## tetragonal RbNbO3 (space group P4mm, tetragonal)
r2SCAN results
mass density: 4.64 g/cm3
decomposition energy (negative if stable): 19 meV atom⁻¹
cohesive energy: 5.85 eV/atom

## In3GaP4 (space group P-43m)
r2SCAN results
volume per atom: 24.3 Å3/atom